Relaxed structures from a DFT study of an As vacancy near the interface of HfO2 on GaAs(110)

They can include metastable forms and reference structures, such as a clean host or a free molecule. Learned potentials proposed many of the starting structures, and made any amorphous part.

A periodic cell (As47Ga48H4Hf39O78, charge -3), relaxed in r2SCAN:
216
Lattice="11.3358 0 0 0 12.0234 0 -0.0142 0.5917 27.5038" pbc="T T T"
Ga 8.236 2.286 0.124
As 1.258 0.114 0.31
As 6.906 4.389 0.277
Ga 2.849 2.06 0.436
As 1.329 4.057 0.43
Ga 8.707 10.391 0.502
Ga 8.51 6.18 0.637
Ga 2.68 10.165 0.588
As 1.302 8.092 0.71
As 7.343 8.337 0.665
Ga 2.642 6.04 0.807
Ga 5.861 0.201 2.217
As 9.829 2.193 2.211
Ga 0.035 0.241 2.433
As 4.301 2.13 2.415
Ga 5.67 4.187 2.43
As 4.315 10.254 2.396
Ga 11.324 4.104 2.489
As 4.317 6.22 2.527
Ga 5.713 8.251 2.547
As 9.957 6.158 2.568
As 9.971 10.261 2.57
Ga 11.271 8.214 2.714
Ga 8.533 2.168 4.349
As 7.09 0.178 4.359
As 1.459 4.166 4.447
As 7.093 4.164 4.424
As 1.424 0.233 4.465
Ga 2.923 2.177 4.473
Ga 2.852 6.202 4.543
Ga 8.493 6.157 4.542
As 7.111 8.205 4.543
Ga 8.511 10.241 4.546
Ga 2.866 10.259 4.457
As 1.449 8.227 4.59
Ga 5.713 0.212 6.411
As 9.917 2.193 6.398
As 4.29 2.188 6.462
Ga 0.081 4.146 6.515
Ga 5.707 4.168 6.474
As 4.263 6.183 6.536
As 9.935 6.152 6.515
Ga 5.635 8.222 6.528
As 4.237 10.241 6.48
Ga 0.058 0.23 6.566
Ga 11.281 8.207 6.569
As 9.916 10.254 6.552
Ga 8.425 2.19 8.401
As 6.951 0.22 8.508
As 1.581 4.06 8.469
Ga 8.434 6.142 8.495
As 1.378 8.184 8.523
As 7.075 8.217 8.509
Ga 2.742 10.228 8.5
As 1.522 0.323 8.556
As 6.973 4.165 8.555
Ga 2.794 6.183 8.563
Ga 8.442 10.272 8.559
Ga 3.46 2.176 8.842
Ga 4.973 0.508 10.327
As 9.935 2.205 10.366
Ga 5.056 3.868 10.4
Ga 0.091 4.176 10.397
As 9.892 6.138 10.469
As 4.231 6.227 10.549
Ga 11.303 8.143 10.548
Ga 5.595 8.243 10.484
As 4.127 10.187 10.496
As 9.954 10.203 10.533
Ga 0.047 12.232 10.553
As 7.062 12.209 12.04
Ga 8.366 2.242 12.244
Ga 3.432 2.041 12.254
As 1.593 4.019 12.332
As 6.845 4.138 12.323
Ga 8.271 6.137 12.335
As 6.99 8.222 12.479
Ga 2.659 10.195 12.49
Ga 8.45 10.195 12.474
As 1.459 0.291 12.609
Ga 2.883 6.098 12.621
As 1.391 8.09 12.586
Ga 5.678 12.108 13.937
Ga -0.007 4.408 14.091
As 9.961 2.268 14.19
As 9.634 6.157 14.37
Ga 11.088 8.153 14.377
As 4.115 10.23 14.416
Ga 5.684 4.111 14.5
Ga 5.593 8.235 14.523
Ga 11.179 12.191 14.526
As 4.319 2.04 14.648
As 9.764 10.197 14.678
As 4.256 6.15 14.769
H 8.957 2.265 15.331
O 1.063 4.971 15.469
O 6.532 11.638 15.584
H 6.528 8.459 15.762
O 7.037 4.125 15.963
O 0.387 7.983 16.296
O 0.107 0.714 16.5
Hf 4.383 11.952 16.566
Hf 8.343 5.584 16.697
Hf 1.582 6.242 16.757
O 8.671 7.913 17.196
O 9.105 3.811 17.291
Hf 10.249 9.078 17.28
O 6.552 6.301 17.429
Hf 7.232 11.586 17.372
O 3.114 1.179 17.514
O 5.899 1.182 17.469
O 2.734 10.754 17.465
Hf 10.42 2.302 17.556
Hf 6.947 2.86 17.604
O 3.247 7.506 17.624
O 8.567 1.296 17.714
O 2.914 4.915 17.674
O 5.392 10.516 17.782
O 8.986 10.652 17.836
O 5.124 3.777 17.871
Hf 4.645 5.962 17.959
Hf 1.317 12.199 18.043
O 0.325 5.579 18.091
O 1.101 2.488 18.185
Hf 3.231 3.034 18.361
Hf 3.718 9.316 18.448
O 8.749 5.955 18.719
O 0.087 10.444 18.66
Hf 7.449 7.57 18.892
O 10.629 7.964 19.048
O 10.836 0.973 19.119
O 5.292 7.767 19.218
O 7.268 11.812 19.503
Hf 10.57 5.952 19.628
Hf 9.34 11.739 19.569
O 7.181 3.238 19.651
O 10.449 3.514 19.689
O 2.162 9.081 19.852
O 7.676 9.271 19.878
O 1.936 0.683 19.988
O 4.361 2.148 20.048
O 2.28 3.762 20.041
O 4.912 5.243 19.973
O 4.204 10.387 20.206
Hf 0.168 9.183 20.344
Hf 0.731 2.436 20.404
Hf 6.286 10.494 20.624
O 7.267 6.822 20.807
Hf 8.803 3.42 20.913
Hf 5.546 3.474 20.944
O 8.947 1.283 20.966
O 0.681 6.399 21.053
O 10.131 10.631 21.068
Hf 3.498 0.6 21.23
O 9.422 5.314 21.232
Hf 5.276 6.822 21.223
O 3.301 7.082 21.447
Hf 2.285 5.179 21.546
O 5.428 12.109 21.617
O 10.053 8.06 21.678
Hf 3.129 9.178 21.722
O 5.295 8.846 21.866
O 0.179 1.3 22.071
O 0.914 3.712 22.104
O 7.234 4.348 22.112
O 4.118 4.28 22.242
O 1.145 8.94 22.221
O 7.544 10.866 22.334
O 2.905 1.871 22.586
Hf 8.19 6.279 22.565
O 3.062 11.067 22.565
O 5.947 2.325 22.698
Hf 9.209 9.596 22.727
Hf 9.686 0.91 22.847
O 9.345 3.009 22.846
Hf 0.217 7.263 23.052
O 5.881 6.52 23.16
O 7.753 8.285 23.327
O 1.799 5.904 23.376
Hf 6.275 12.28 23.396
O 10.005 6.075 23.617
Hf 0.96 2.432 23.729
O 10.048 11.159 23.79
Hf 5.809 8.655 23.897
O 3.542 8.83 23.939
O 7.93 1.15 24.033
Hf 4.24 3.05 23.952
Hf 7.617 3.195 23.993
O 10.266 8.62 24.177
O 5.552 10.609 24.296
O 4.605 0.964 24.486
O 7.825 5.34 24.47
O 10.73 1.463 24.604
Hf 3.426 11.392 24.552
O 1.735 12.456 24.663
O 2.437 3.232 24.821
O 4.024 5.053 24.787
O 0.194 4.24 24.886
O 5.939 3.541 25.004
Hf 5.839 5.692 25.189
O 0.897 7.293 25.159
Hf 2.047 5.267 25.287
O 0.974 9.895 25.319
Hf 9.828 5.105 25.375
Hf 11.318 11.69 25.4
O 5.707 7.631 25.552
Hf 2.562 8.553 25.671
O 8.829 3.388 25.772
Hf 10.742 8.593 26.083
O 3.434 10.329 26.307
O 3.128 6.784 26.417
O 9.749 6.805 26.558
O 10.023 10.445 26.594
H 3.871 2.63 26.764
H 6.422 8.912 26.977
As 7.054 0.721 27.498

A periodic cell (As47Ga48H4Hf39O78, charge -2, net moment 1 μB), relaxed in r2SCAN:
216
Lattice="11.3358 0 0 0 12.0234 0 -0.0142 0.5917 27.5038" pbc="T T T"
Ga 8.226 2.281 0.114
As 1.248 0.111 0.299
As 6.905 4.385 0.272
Ga 2.837 2.054 0.417
As 1.32 4.051 0.418
Ga 8.699 10.387 0.489
Ga 8.503 6.178 0.625
Ga 2.665 10.162 0.58
As 1.294 8.088 0.711
As 7.336 8.335 0.651
Ga 2.632 6.034 0.801
Ga 5.852 0.198 2.207
As 9.819 2.188 2.195
Ga 0.022 0.237 2.412
As 4.298 2.13 2.388
Ga 5.67 4.184 2.414
As 4.308 10.254 2.379
Ga 11.311 4.101 2.464
As 4.319 6.214 2.506
Ga 5.697 8.25 2.515
As 9.947 6.155 2.556
As 9.96 10.26 2.559
Ga 11.26 8.209 2.706
Ga 8.516 2.174 4.318
As 1.43 0.226 4.432
As 7.072 0.184 4.361
Ga 2.925 2.174 4.428
As 1.462 4.167 4.408
As 7.077 4.161 4.416
Ga 2.864 10.249 4.427
Ga 2.87 6.192 4.518
Ga 8.465 6.168 4.51
As 7.089 8.209 4.511
Ga 8.49 10.232 4.52
As 1.467 8.21 4.564
As 9.926 2.196 6.345
Ga 5.67 0.196 6.402
As 4.277 2.208 6.429
Ga 0.007 4.204 6.399
Ga 0.018 0.207 6.477
Ga 5.756 4.177 6.513
As 4.277 6.172 6.515
As 9.901 6.193 6.479
Ga 0.005 8.186 6.55
Ga 5.653 8.203 6.514
As 4.241 10.22 6.452
As 9.946 10.207 6.494
Ga 8.458 2.281 8.342
As 1.425 4.237 8.375
As 7.151 12.196 8.354
As 1.427 0.256 8.498
Ga 2.911 2.281 8.469
Ga 8.411 6.069 8.466
As 1.431 8.197 8.533
As 7.08 8.181 8.501
Ga 2.803 10.245 8.477
Ga 8.527 10.167 8.508
As 6.92 4.142 8.631
Ga 2.891 6.204 8.581
As 9.92 2.218 10.348
Ga 5.741 12.203 10.349
Ga 0.037 4.194 10.379
Ga 4.134 2.037 10.539
As 4.342 6.066 10.543
As 9.866 6.151 10.462
Ga 0.002 8.118 10.539
Ga 5.577 8.164 10.472
As 4.205 10.24 10.477
As 9.982 10.173 10.521
Ga 0.001 12.245 10.543
As 6.762 4.132 12.244
As 7.296 12.173 12.234
Ga 8.398 2.353 12.262
Ga 8.239 6.073 12.341
As 1.49 4.18 12.361
As 6.993 8.196 12.464
Ga 8.541 10.085 12.51
Ga 2.711 10.224 12.49
Ga 2.984 6.144 12.596
As 1.437 8.114 12.562
As 1.361 12.269 12.646
Ga 2.951 2.173 12.663
Ga 5.653 12.116 13.931
As 9.974 2.316 14.212
Ga 11.266 4.483 14.152
As 9.601 6.225 14.383
Ga 11.143 8.16 14.395
As 4.133 10.236 14.416
Ga 5.753 4.157 14.466
Ga 5.613 8.231 14.517
Ga 11.114 12.209 14.599
As 4.35 2.071 14.676
As 9.781 10.176 14.698
As 4.27 6.158 14.772
H 8.934 2.341 15.315
O 1.073 4.988 15.483
O 6.49 11.677 15.599
H 6.545 8.485 15.751
O 7.04 4.134 15.982
O 0.396 7.986 16.309
O 0.097 0.707 16.513
Hf 4.379 11.943 16.603
Hf 8.341 5.601 16.719
Hf 1.582 6.245 16.792
O 8.668 7.92 17.216
O 9.11 3.828 17.306
Hf 10.253 9.075 17.306
O 6.548 6.314 17.439
Hf 7.236 11.607 17.378
O 3.102 1.179 17.516
O 5.881 1.193 17.488
O 2.737 10.75 17.476
Hf 10.413 2.321 17.595
Hf 6.942 2.868 17.618
O 3.248 7.5 17.639
O 8.554 1.311 17.699
O 2.914 4.914 17.686
O 5.393 10.515 17.79
O 8.99 10.664 17.826
O 5.119 3.785 17.882
Hf 4.649 5.957 17.981
O 0.313 5.567 18.103
Hf 1.31 12.193 18.059
O 1.096 2.479 18.196
Hf 3.229 3.031 18.373
Hf 3.719 9.308 18.468
O 8.741 5.963 18.736
O 0.085 10.435 18.671
Hf 7.445 7.581 18.913
O 10.827 0.959 19.128
O 10.635 7.959 19.056
O 5.293 7.778 19.233
O 7.264 11.811 19.497
Hf 10.563 5.952 19.643
Hf 9.336 11.722 19.587
O 7.178 3.237 19.66
O 10.439 3.491 19.686
O 2.163 9.078 19.862
O 7.697 9.283 19.892
O 1.933 0.676 19.997
O 2.275 3.759 20.047
O 4.915 5.247 19.982
O 4.357 2.147 20.052
O 4.204 10.386 20.217
Hf 0.731 2.428 20.419
Hf 0.172 9.174 20.362
Hf 6.285 10.494 20.633
O 7.266 6.827 20.82
Hf 8.798 3.41 20.924
O 8.941 1.271 20.972
Hf 5.542 3.471 20.955
O 0.681 6.402 21.057
O 10.138 10.623 21.08
Hf 3.499 0.597 21.238
O 9.422 5.302 21.239
Hf 5.274 6.82 21.241
O 3.3 7.08 21.454
Hf 2.282 5.177 21.551
O 5.43 12.109 21.619
O 10.052 8.052 21.682
Hf 3.13 9.176 21.736
O 5.298 8.845 21.876
O 0.172 1.296 22.078
O 0.906 3.711 22.106
O 7.23 4.345 22.119
O 4.115 4.28 22.246
O 1.146 8.936 22.233
O 7.543 10.865 22.338
O 2.9 1.871 22.587
Hf 8.188 6.273 22.575
O 3.063 11.067 22.573
O 5.943 2.322 22.703
Hf 9.205 9.588 22.733
Hf 9.678 0.903 22.856
O 9.339 3.001 22.854
Hf 0.213 7.258 23.059
O 5.88 6.516 23.171
O 7.751 8.279 23.337
O 1.795 5.9 23.378
Hf 6.271 12.278 23.403
O 10.002 6.069 23.622
Hf 0.951 2.431 23.735
O 10.042 11.152 23.795
Hf 5.809 8.655 23.909
O 3.542 8.825 23.942
O 7.924 1.145 24.043
Hf 4.234 3.047 23.958
Hf 7.61 3.191 24
O 10.264 8.614 24.179
O 5.55 10.608 24.305
O 4.601 0.963 24.49
O 7.822 5.334 24.478
O 10.723 1.458 24.609
Hf 3.421 11.393 24.559
O 1.73 12.455 24.667
O 2.431 3.229 24.824
O 4.019 5.048 24.791
O 0.189 4.233 24.884
O 5.933 3.537 25.01
Hf 5.833 5.689 25.194
O 0.893 7.288 25.163
Hf 2.043 5.263 25.287
O 0.971 9.889 25.322
Hf 9.825 5.098 25.379
Hf 11.313 11.684 25.4
O 5.697 7.627 25.56
Hf 2.559 8.548 25.67
O 8.826 3.38 25.777
Hf 10.739 8.588 26.084
O 3.429 10.324 26.311
O 3.123 6.78 26.419
O 9.745 6.801 26.558
O 10.017 10.441 26.596
H 3.865 2.62 26.753
H 6.42 8.911 26.96
As 7.044 0.717 27.497

A periodic cell (As47Ga48H4Hf39O78, charge -2, net moment 1 μB), relaxed in r2SCAN:
216
Lattice="11.3358 0 0 0 12.0234 0 -0.0142 0.5917 27.5038" pbc="T T T"
As 7.066 0.141 0.013
Ga 8.233 2.294 0.126
As 1.266 0.127 0.314
As 6.908 4.399 0.275
As 1.34 4.069 0.438
Ga 2.854 2.073 0.452
Ga 8.71 10.402 0.508
Ga 8.511 6.19 0.633
Ga 2.683 10.174 0.586
As 1.308 8.102 0.714
As 7.347 8.349 0.663
Ga 2.651 6.053 0.808
Ga 5.865 0.223 2.234
As 9.837 2.211 2.211
Ga 0.046 0.263 2.435
As 4.308 2.154 2.437
Ga 5.675 4.21 2.421
As 4.322 10.276 2.396
Ga 11.326 4.125 2.483
As 4.329 6.247 2.525
Ga 5.724 8.279 2.545
As 9.965 6.182 2.562
As 9.979 10.288 2.577
Ga 11.277 8.239 2.711
Ga 8.544 2.192 4.342
As 7.092 0.212 4.383
As 1.468 4.2 4.439
As 7.115 4.197 4.401
As 1.44 0.263 4.473
Ga 2.929 2.211 4.492
Ga 2.859 6.239 4.53
Ga 8.503 6.2 4.529
As 7.129 8.248 4.541
Ga 2.882 10.291 4.453
As 1.459 8.266 4.587
Ga 8.53 10.286 4.558
Ga 5.718 0.247 6.439
As 9.934 2.224 6.393
Ga 5.719 4.212 6.421
As 4.304 2.233 6.493
Ga 0.077 4.191 6.482
As 4.277 6.224 6.519
As 9.96 6.211 6.493
Ga 5.653 8.259 6.516
As 4.251 10.276 6.481
Ga 0.103 0.285 6.583
Ga 11.3 8.268 6.563
As 9.934 10.317 6.575
Ga 8.453 2.196 8.39
As 1.56 4.148 8.444
As 7.069 4.226 8.449
Ga 8.492 6.219 8.475
Ga 2.799 6.252 8.527
As 1.394 8.25 8.522
As 7.09 8.26 8.502
Ga 2.777 10.288 8.503
As 6.925 0.273 8.557
As 1.583 0.399 8.593
Ga 8.44 10.321 8.571
Ga 3.45 2.397 8.856
Ga 5.242 4.017 10.187
As 9.95 2.213 10.359
Ga 0.1 4.181 10.387
Ga 5.011 0.545 10.523
As 9.912 6.149 10.466
As 4.231 6.262 10.515
Ga 11.323 8.154 10.544
Ga 5.62 8.276 10.477
As 4.138 10.22 10.514
As 9.965 10.21 10.53
Ga 0.053 12.237 10.543
As 7.103 12.192 12.08
Ga 8.381 2.241 12.23
As 1.642 3.978 12.294
As 6.825 4.112 12.274
Ga 8.272 6.119 12.312
Ga 3.259 1.858 12.363
As 7 8.207 12.473
Ga 2.667 10.133 12.506
Ga 8.476 10.164 12.476
Ga 2.925 6.061 12.617
As 1.399 8.038 12.583
As 1.383 12.204 12.652
Ga 5.693 12.077 13.957
Ga 0.031 4.369 14.069
As 9.964 2.261 14.171
As 9.642 6.105 14.343
Ga 11.085 8.115 14.377
As 4.127 10.205 14.42
Ga 5.675 4.101 14.477
Ga 5.608 8.216 14.519
As 4.321 2.016 14.627
Ga 11.124 12.169 14.585
As 9.749 10.152 14.679
As 4.268 6.136 14.753
H 8.974 2.335 15.318
O 1.093 4.978 15.428
O 6.526 11.61 15.598
H 6.548 8.429 15.752
O 7.023 4.103 15.936
O 0.369 7.96 16.289
O 0.081 0.703 16.509
Hf 4.373 11.917 16.588
Hf 8.329 5.574 16.692
Hf 1.567 6.223 16.762
O 8.66 7.884 17.188
O 9.076 3.797 17.289
Hf 10.236 9.054 17.288
O 6.536 6.277 17.42
Hf 7.229 11.578 17.388
O 3.098 1.166 17.494
O 5.882 1.171 17.459
O 2.729 10.736 17.472
Hf 10.4 2.301 17.596
Hf 6.93 2.849 17.597
O 3.23 7.482 17.616
O 8.551 1.287 17.71
O 2.896 4.896 17.677
O 5.381 10.5 17.792
O 8.984 10.64 17.833
O 5.105 3.762 17.855
Hf 4.632 5.938 17.968
Hf 1.303 12.181 18.048
O 0.282 5.539 18.058
O 1.09 2.465 18.19
Hf 3.215 3.014 18.366
Hf 3.705 9.286 18.458
O 8.732 5.935 18.715
O 0.083 10.418 18.661
Hf 7.43 7.55 18.892
O 10.619 7.939 19.044
O 10.826 0.946 19.13
O 5.276 7.746 19.212
O 7.261 11.799 19.507
O 7.167 3.22 19.646
Hf 10.557 5.929 19.618
Hf 9.331 11.713 19.584
O 10.431 3.479 19.673
O 2.155 9.056 19.853
O 7.663 9.259 19.858
O 1.931 0.669 19.986
O 4.349 2.135 20.041
O 2.263 3.747 20.043
O 4.909 5.226 19.966
O 4.194 10.366 20.212
Hf 0.163 9.154 20.347
Hf 0.723 2.415 20.417
Hf 6.275 10.475 20.628
O 7.256 6.811 20.806
Hf 8.787 3.402 20.915
Hf 5.536 3.456 20.945
O 8.941 1.264 20.972
O 0.672 6.39 21.038
O 10.128 10.605 21.071
Hf 3.49 0.588 21.235
O 9.417 5.294 21.222
Hf 5.265 6.796 21.235
O 3.293 7.066 21.447
Hf 2.269 5.168 21.546
O 5.421 12.098 21.611
O 10.043 8.042 21.683
Hf 3.124 9.163 21.729
O 5.292 8.826 21.864
O 0.173 1.286 22.08
O 0.897 3.701 22.105
O 7.225 4.338 22.108
O 4.113 4.279 22.236
O 1.138 8.926 22.222
O 7.536 10.849 22.332
O 2.898 1.867 22.584
Hf 8.188 6.269 22.561
O 3.054 11.057 22.569
O 5.938 2.316 22.696
Hf 9.205 9.584 22.735
O 9.335 2.999 22.847
Hf 9.678 0.902 22.857
Hf 0.209 7.253 23.057
O 5.877 6.509 23.165
O 7.75 8.271 23.326
O 1.785 5.891 23.375
Hf 6.267 12.272 23.393
O 10.001 6.059 23.613
Hf 0.953 2.427 23.739
O 10.042 11.151 23.797
Hf 5.808 8.649 23.898
O 3.54 8.814 23.936
O 7.919 1.141 24.038
Hf 4.233 3.049 23.951
Hf 7.61 3.188 23.998
O 10.263 8.608 24.182
O 5.542 10.604 24.293
O 4.601 0.962 24.485
O 7.82 5.333 24.468
O 10.72 1.46 24.611
Hf 3.419 11.394 24.554
O 1.728 12.458 24.667
O 2.433 3.227 24.826
O 4.017 5.052 24.783
O 0.189 4.235 24.897
O 5.93 3.538 25.004
Hf 5.833 5.69 25.19
O 0.898 7.289 25.161
Hf 2.044 5.265 25.29
O 0.971 9.893 25.319
Hf 9.821 5.101 25.377
Hf 11.313 11.687 25.405
O 5.709 7.629 25.554
Hf 2.562 8.551 25.669
O 8.822 3.384 25.776
Hf 10.744 8.592 26.087
O 3.433 10.33 26.306
O 3.13 6.785 26.418
O 9.749 6.803 26.559
O 10.024 10.446 26.604
H 3.886 2.65 26.789
H 6.423 8.935 26.977

A periodic cell (As47Ga48H4Hf39O78, charge -2, net moment 1 μB), relaxed in r2SCAN:
216
Lattice="11.3358 0 0 0 12.0234 0 -0.0142 0.5917 27.5038" pbc="T T T"
Ga 8.24 2.284 0.132
As 1.262 0.122 0.309
As 6.913 4.389 0.273
As 1.333 4.059 0.431
Ga 2.856 2.067 0.46
Ga 8.71 10.401 0.507
Ga 8.516 6.18 0.638
Ga 2.681 10.173 0.583
As 1.306 8.096 0.706
As 7.356 8.341 0.657
Ga 2.647 6.041 0.805
Ga 5.866 0.215 2.21
As 9.845 2.195 2.207
Ga 0.06 0.252 2.445
As 4.304 2.133 2.449
Ga 5.678 4.18 2.421
As 4.327 10.263 2.381
Ga 0.008 4.101 2.497
As 4.335 6.22 2.51
Ga 5.716 8.257 2.524
As 9.969 6.154 2.563
As 9.984 10.277 2.569
Ga 11.27 8.218 2.708
Ga 8.546 2.173 4.335
As 7.093 0.192 4.355
As 1.492 4.149 4.444
As 7.098 4.162 4.416
Ga 2.878 10.276 4.434
As 1.458 0.255 4.474
Ga 2.865 6.19 4.514
Ga 8.492 6.164 4.523
As 7.123 8.217 4.517
Ga 8.519 10.252 4.536
Ga 3.012 2.177 4.579
As 1.488 8.23 4.552
Ga 5.636 0.282 6.354
As 9.974 2.197 6.359
Ga 5.639 4.098 6.416
Ga 0.119 4.175 6.508
As 4.282 6.179 6.503
As 9.983 6.185 6.461
Ga 0.018 8.213 6.53
Ga 5.637 8.222 6.48
As 4.254 10.25 6.455
As 9.986 10.249 6.503
Ga 0.127 0.231 6.6
As 4.173 2.191 6.712
As 7.12 12.191 8.317
Ga 8.516 2.202 8.35
As 1.618 4.01 8.428
As 7.114 4.223 8.383
Ga 8.524 6.207 8.427
Ga 2.738 10.297 8.443
Ga 2.78 6.139 8.486
As 1.438 8.201 8.504
As 7.083 8.215 8.462
Ga 8.539 10.188 8.486
As 1.603 0.421 8.566
Ga 5.615 12.151 10.243
As 9.975 2.196 10.328
Ga 0.091 4.192 10.282
Ga 5.548 4.174 10.277
As 9.917 6.161 10.438
Ga 5.615 8.228 10.435
As 4.161 10.19 10.441
Ga 0.045 12.182 10.437
Ga 4.224 2.17 10.525
As 4.228 6.231 10.491
Ga 0.023 8.135 10.506
As 9.968 10.16 10.507
As 7.216 12.173 12.139
Ga 8.45 2.271 12.201
As 1.455 4.153 12.332
Ga 8.341 6.18 12.318
As 6.951 4.177 12.354
As 6.986 8.212 12.445
Ga 2.796 2.061 12.517
Ga 8.522 10.108 12.471
Ga 2.712 10.206 12.477
Ga 2.938 6.106 12.614
As 1.431 8.099 12.557
As 1.272 12.185 12.644
Ga 5.647 12.086 13.897
Ga 11.256 4.475 14.137
As 9.945 2.305 14.196
As 9.611 6.235 14.392
Ga 11.139 8.179 14.389
As 4.128 10.216 14.408
As 4.29 2.039 14.522
Ga 5.664 4.134 14.473
Ga 5.614 8.223 14.498
Ga 11.07 12.191 14.606
As 9.732 10.16 14.687
As 4.259 6.157 14.752
H 8.881 2.35 15.274
O 1.068 5 15.462
O 6.488 11.697 15.568
H 6.556 8.453 15.726
O 6.999 4.121 15.936
O 0.379 8.001 16.306
O 0.053 0.72 16.513
Hf 4.353 11.951 16.573
Hf 8.305 5.606 16.706
Hf 1.548 6.248 16.791
O 8.64 7.91 17.208
O 9.057 3.822 17.287
Hf 10.22 9.077 17.298
O 6.517 6.303 17.422
Hf 7.21 11.609 17.359
O 3.071 1.205 17.455
O 5.847 1.2 17.451
O 2.718 10.768 17.464
Hf 10.378 2.328 17.608
Hf 6.911 2.873 17.599
O 3.224 7.505 17.617
O 8.522 1.314 17.697
O 2.878 4.923 17.696
O 5.363 10.521 17.745
O 5.083 3.786 17.846
O 8.963 10.668 17.811
Hf 4.619 5.959 17.982
Hf 1.283 12.204 18.043
O 0.26 5.56 18.077
O 1.068 2.481 18.191
Hf 3.199 3.033 18.369
Hf 3.697 9.314 18.45
O 8.71 5.956 18.723
O 0.06 10.437 18.657
Hf 7.412 7.575 18.908
O 10.608 7.961 19.048
O 10.802 0.956 19.127
O 5.267 7.769 19.216
O 7.231 11.806 19.48
O 7.148 3.237 19.644
Hf 10.535 5.958 19.635
Hf 9.306 11.721 19.581
O 10.409 3.485 19.67
O 2.144 9.087 19.847
O 7.674 9.283 19.869
O 1.923 0.687 19.974
O 4.338 2.151 20.032
O 2.248 3.757 20.045
O 4.905 5.241 19.966
O 4.199 10.377 20.198
Hf 0.706 2.427 20.418
Hf 0.151 9.178 20.353
Hf 6.272 10.49 20.637
O 7.243 6.83 20.815
Hf 8.769 3.41 20.916
O 8.916 1.269 20.965
Hf 5.523 3.467 20.953
O 0.66 6.399 21.043
O 10.116 10.623 21.071
Hf 3.481 0.604 21.231
O 9.399 5.302 21.226
Hf 5.252 6.805 21.247
O 3.279 7.078 21.437
Hf 2.254 5.177 21.55
O 5.411 12.11 21.61
O 10.038 8.056 21.679
Hf 3.116 9.175 21.723
O 5.282 8.836 21.864
O 0.159 1.293 22.073
O 0.879 3.71 22.103
O 7.212 4.348 22.111
O 4.101 4.293 22.235
O 1.131 8.935 22.217
O 7.531 10.867 22.329
O 2.886 1.882 22.574
Hf 8.171 6.277 22.572
O 3.044 11.068 22.555
O 5.922 2.324 22.694
Hf 9.194 9.59 22.737
O 9.322 3.001 22.84
Hf 9.664 0.902 22.851
Hf 0.201 7.263 23.061
O 5.865 6.516 23.17
O 7.736 8.282 23.329
O 1.777 5.898 23.375
Hf 6.252 12.284 23.397
O 9.989 6.068 23.612
Hf 0.937 2.434 23.737
O 10.03 11.156 23.794
Hf 5.79 8.654 23.904
O 3.529 8.826 23.93
O 7.909 1.148 24.034
Hf 4.223 3.055 23.953
Hf 7.607 3.194 24.008
O 10.255 8.615 24.18
O 5.532 10.611 24.287
O 4.583 0.966 24.48
O 7.809 5.342 24.473
Hf 3.402 11.394 24.549
O 10.707 1.462 24.604
O 1.717 12.466 24.653
O 2.421 3.229 24.823
O 4.01 5.05 24.786
O 0.179 4.239 24.887
O 5.922 3.538 25.003
Hf 5.823 5.69 25.205
O 0.889 7.294 25.157
Hf 2.035 5.265 25.294
O 0.967 9.9 25.31
Hf 9.815 5.107 25.378
Hf 11.306 11.691 25.404
O 5.691 7.631 25.557
Hf 2.554 8.553 25.672
O 8.82 3.386 25.766
Hf 10.739 8.596 26.089
O 3.428 10.331 26.298
O 3.122 6.783 26.41
O 9.749 6.807 26.557
O 10.023 10.449 26.598
H 3.883 2.645 26.79
H 6.446 8.922 26.961
As 7.056 0.726 27.495
